Simulation summary

crystal	symmetry	case	method	remark	hole mass (harmonic mean over directions) [m_e]	experiment
Pb₂Ti₄O₉F₂	C2/m, monoclinic	-2% (010) biaxial strain	optB88-vdW	-	1.640	-
rock-salt CdS	-	-	SCAN	doubtful	0.414	CdS (P63mc): hole mass = 0.8 m_e (300 K)
AgBi₃O₆	P2/m, monoclinic	constrained to the CuBi₃O₆ lattice	r²SCAN	doubtful	3.807	-
YSc2Ga3N6	Cm	on the lattice of YSc2In3N6	GGA-PBEsol	doubtful: a control may not isolate what it is meant to, or may not be quite as described	0.638	-
Zn₂Cd₃SeTe₄	Cm, monoclinic	-	GGA-PBEsol	-	0.159	-
CS₂	Cmce, orthorhombic	1.5 GPa	rVV10	doubtful	0.800	-
CsHgN₃O₆	R3, rhombohedral	-	PBEsol+D3(BJ)	doubtful	1.273	-
NaLaIn2I6	R3	-	LDA+U	-	1.100	-
RaAs2O6	P-31m	-	TASK	doubtful	2.083	-
HfSn₂S₂Se₄	Cm, monoclinic	-	optPBE-vdW	doubtful	0.439	-
Ti3Si2GeN8	Cm	at 10 GPa	GGA-PBEsol	doubtful	0.747	-
PbMn₂F₆	P3̄1m, trigonal	constrained to the PbCo₂F₆ lattice	WC	doubtful	2.821	-
B₄PAsSb₂	Amm2, orthorhombic	-	vdW-DF2	-	0.238	-
Cd₇BeS₆Se₂	P3m1, trigonal	-	GGA-PBEsol	-	0.385	-
C10H6O6	C2/c	at 3 GPa	DFT-LDA	-	2.025	-
CsSr₂BiO₅	Immm, orthorhombic	constrained to the RbSr₂BiO₅ lattice	GGA-PBEsol	doubtful	2.424	-